GaAs (110) (clean surface, in-plane strain +1.5%), reaction AsH3(g) → AsH2* + H* (dissociative adsorption; AsH2 goes to the Ga atom and H to the As atom) at two bonded surface atoms (bare Ga and bare As), 1.39 nm² surface cell by r2SCAN+rVV10 => TS distance between the As and Ga atoms that become bonded 2.48 Å, TS distance between the H and As atoms that become bonded 1.79 Å, d(As–H) at the TS (bond cleaved) 1.85 Å, lower limit of the transition-state imaginary frequency 835 cm-1